1. Nb3CoC (Cmcm): r²SCAN + spin-orbit coupling MAE per unit volume 0.22 MJ/m³, magnetic anisotropy energy (MAE) 0.098 meV per magnetic atom
2. WO3 (P21/c), Sb on W's site, in the growth that favours it most: r²SCAN with HSE06 band edges formation energy with the Fermi level at midgap 1.55 eV
3. monolayer PbI2 stacked on monolayer PtSe2: HSE06 with a spin-orbit shift calculated energy gap of PtSe2 1.741 eV, calculated energy gap of PbI2 2.450 eV
4. CuInHfS3 (Cmcm): GW (G₀W₀@r²SCAN) calculated minimum direct band gap 1.74 eV, spectral weight of the quasiparticle peak at the VBM 0.73, quasiparticle renormalization factor Z at the CBM 0.76, calculated band-gap energy (incl. SOC) 1.72 eV, calculated lowest direct energy gap with spin–orbit effects 1.74 eV
5. Ba3TiSn2O9 (P-3m1), mobile holes (h⁺): HSE06 + spin-orbit coupling maximum power factor divided by relaxation time at 300 K 33 ×10¹⁰ W/(m K² s), maximum power factor divided by relaxation time at 600 K 55 ×10¹⁰ W/(m K² s), maximum power factor divided by relaxation time at 900 K 68 ×10¹⁰ W/(m K² s)
6. Y2WO6 (P2_12_12_1), negative charge carriers (e⁻): HSE06 hybrid DFT Seebeck coefficient (1e+18 cm⁻³ doping, 300 K) -635 μV K⁻¹, Seebeck coefficient (1e+19 cm⁻³ doping, 300 K) -437 μV K⁻¹, Seebeck coefficient (1e+20 cm⁻³ doping, 300 K) -238 μV K⁻¹, Seebeck coefficient (1e+21 cm⁻³ doping, 300 K) -52 μV K⁻¹
7. P21/m Nb2Se3(10-1) on Pnma Bi2S3(100): r²SCAN+rVV10 with HSE06 band edges (remark: this method failed a lab check: a barrier's change between two metals on one substrate) n-SBH -0.04 eV
8. RhIrAl2 (P4/mmm): r2SCAN meta-GGA principal EFG component Vzz at the Ir site 2.90 ×10²¹ V/m², Ir-site field-gradient asymmetry parameter 0.00, absolute value of eQV_zz/h at the iridium nucleus 57.3 MHz, highest NQR transition frequency for Ir 28.6 MHz
9. Y5InSi2 (I4/mcm): r2SCAN meta-GGA net magnetic moment μ 0.00 μB/atom
10. Ca4GeN4 (P21/c): r²SCAN + spin-orbit coupling thermoelectric power of the undoped crystal at 900 K with density-of-states scattering -987 μV K⁻¹
11. Y3Pd2PtSn3 (P-62m): r2SCAN meta-GGA principal EFG component Vzz at the Pt site 4.00 ×10²¹ V/m², Pt-site field-gradient asymmetry parameter 0.00
12. Pt2IrSe6 (C2/m): r²SCAN+rVV10 principal EFG component Vzz at the Ir site 13.6 ×10²¹ V/m², Ir-site field-gradient asymmetry parameter 0.39, absolute value of eQV_zz/h at the iridium nucleus 268 MHz, highest NQR transition frequency for Ir 137 MHz
13. HfRhPt2 (P4/mmm): r2SCAN meta-GGA principal EFG component Vzz at the Hf site -1.01 ×10²¹ V/m², absolute value of eQV_zz/h at the hafnium nucleus 82.2 MHz, highest NQR transition frequency for Hf 17.6 MHz
14. ordered SrSe0.2S0.8 (C2/m): r²SCAN+rVV10 and r²SCAN polaron-renormalized hole effective mass 1.4 m0
15. FeCo2 (P-3m1): r²SCAN + spin-orbit coupling MAE per unit volume -0.12 MJ/m³, magnetic anisotropy energy (MAE) -0.0081 meV per magnetic atom
16. CaAlSiO4F (C2/c), Ti on Al's site, in the growth that favours it most: r²SCAN with HSE06 band edges formation energy with the Fermi level at midgap 0.51 eV
17. SrPtSnSi2 (I4mm): r2SCAN meta-GGA principal EFG component Vzz at the Pt site 2.53 ×10²¹ V/m², Pt-site field-gradient asymmetry parameter 0.00
18. orthorhombic-I HfO2, nitrogen on the oxygen site (N_O), 8c site (0.13, 0.71, 0.37), most favorable growth conditions for this defect: r²SCAN with HSE06 band edges formation energy with the Fermi level at midgap 1.65 eV
19. GeO2 (Ama2), at a temperature of 300 K: r2SCAN meta-GGA lattice thermal conductivity κL of an individual 100 nm crystallite along the a axis 4.7 W/mK, b-axis lattice thermal conductivity of a single 100 nm grain 4.0 W/mK, lattice thermal conductivity along the c axis within a single 100 nm grain 8.3 W/mK
20. BaP4Te2 (Pnma): r²SCAN + spin-orbit coupling (remark: The undoped crystal's own electrons and holes change the coefficient by 10 μV/K or more up to 10¹⁸ per cm³ at 900 K, and the second set's often at heavier doping and lower temperature too. Those values hang on the gap, and on giving electrons and holes the same relaxation time. r2SCAN usually makes a gap too narrow. HSE06 gives these bands a gap of 1.64 eV) a-axis electrical conductivity per relaxation time σ/τ of the undoped material at 600 K 2.8e-05 ×10¹⁸ per Ω m s, undoped conductivity σ along lattice vector b divided by scattering time τ at 600 K 2.7e-05 ×10¹⁸ per Ω m s, σcc/τ at zero doping and T = 600 K 3.7e-05 ×10¹⁸ per Ω m s
21. MgS (R3m): r2SCAN meta-GGA (remark: signs depend on the cell's orientation) second-order nonlinear coefficient d31 0.75 pm/V, second-order nonlinear coefficient d33 -0.70 pm/V, second-order nonlinear coefficient d22 0.64 pm/V
22. Mn(SO4)2 (P-1): r²SCAN+U+rVV10 C44 25.1 GPa, C55 25.0 GPa, C66 47.1 GPa, C14 -15.6 GPa, C15 10.6 GPa, C16 -10.6 GPa
23. YMg9Au3 (C2/m): r2SCAN meta-GGA number of electrons outside the atoms per formula unit 0.29
24. Fr2CoCl5 (I4mm): r²SCAN+U+rVV10 mean Bader charge on francium atoms 0.89 e, mean Bader charge on cobalt atoms 1.27 e, mean Bader charge on chlorine atoms -0.61 e